First-principles data

According to DFT (r2SCAN), KAgS<sub>2</sub>O<sub>7</sub> (space group P-1, no. 2) has a distance to the next valence band of 0.00 eV.
At the r2SCAN+rVV10 level, C<sub>6</sub>H<sub>12</sub>Cl<sub>4</sub>N<sub>2</sub>O<sub>2</sub>Sn (space group P-1, no. 2) shows a distance to the next valence band of 0.01 eV.